First-principles data

| compound | system | functional | remark | result |
|---|---|---|---|---|
| alpha-GaN | Mg_Ga-Zn_Ga pair, charge 0, spin 1, about Cs symmetry, nucleus: Ga with 4 N at 1.94 to 1.95 Å, 4.91 Å from the atom with the most spin, mean of 2 alike | DD-PBE0 on HSE06 geometries | probably depends on the cell's size; the sign means little, as η is near 1 | quadrupole coupling eQVzz/h of ⁶⁹Ga 1.81 MHz |
| monoclinic Ga2O3 | F_O-Li_Ga pair, charge +1, spin 1, on the Ga site with 4 O at a mean 1.84 Å and the O site with 3 Ga at a mean 1.91 Å, about Cs symmetry, nucleus: Ga with 4 O at 1.83 to 1.86 Å, 3.31 Å from the atom with the most spin, mean of 2 alike | r2SCAN on HSE06 geometries | - | quadrupole coupling eQVzz/h of ⁶⁹Ga 17.1 MHz; net spin on the atom (in its Voronoi cell) -0.002 electrons |